| crystal | symmetry | case | method | remark | result |
|---|---|---|---|---|---|
| PtRuScZr | No. 216 | - | r2SCAN+rVV10 | - | density of states within about 0.2 eV of the Fermi level 0.699 states/eV per atom; mean Fermi velocity 4.643 10⁵ m/s |
| SeO2 (selenium dioxide) | No. 26 | +2% uniaxial strain along [010] | HSE06+D3 | without LO-TO splitting | highest zone-center phonon 960 cm-1 |
| AsCa2Li2P | No. 187 | - | MACE-MPA-0 (machine-learned potential) | - | lowest optical phonon at the zone centre (negative if imaginary) 47.34 cm⁻¹ |
| Li2CuBi | Cmcm | - | PBEsol | - | lowest optical phonon at the zone centre (negative if imaginary) 39.59 cm⁻¹ |
| Sc4TiVPt6 | C2/m | - | PBEsol | - | calculated band gap 0.00 eV |
| AgCu4Ta | No. 216 | - | r2SCAN | - | volume 13.2 Å³/atom |
| Pb2Zn3STe4 | R3m | - | PBEsol | without LO-TO splitting | highest zone-center phonon 248 cm-1 |
| Mo2IrSi3 | P4/mmm | - | SCAN | - | volume 13.3 Å³/atom |
| Cs2Pd2PtSe4 | No. 69 | - | PBEsol | - | volume 28.4 Å³/atom |
| AsNa2PS4 | No. 1 | - | PBEsol | without LO-TO splitting | highest zone-center phonon 501 cm-1 |
| TiGe | P63/mmc | - | vdW-DF-C09 | - | lowest optical phonon at the zone centre (negative if imaginary) 168.9 cm⁻¹ |
| MgO2Sr | No. 152 | - | PBEsol | - | bulk modulus 92 GPa |
| CoCuW2P4 | P-3m1 | - | r2SCAN+rVV10 | - | density of states within about 0.2 eV of the Fermi level 0.411 states/eV per atom |
| NaBO2 (sodium metaborate) | No. 36 | +3% uniaxial strain along [010], other dimensions held | r2SCAN | without LO-TO splitting | highest zone-center phonon 1448 cm-1 |
| HfO4Sn | No. 47 | - | HSE06 | - | density 8.113 g/cm³; mean distance to the nearest neighbour 2.071 Å; lattice constant a 3.203 Å; lattice constant b 6.792 Å; lattice constant c 6.798 Å; mean distance from the Hf site to its 6 nearest neighbours 2.081 Å |
| Al3O8ScZn2 | No. 166 | - | PBEsol | - | bulk modulus 186 GPa |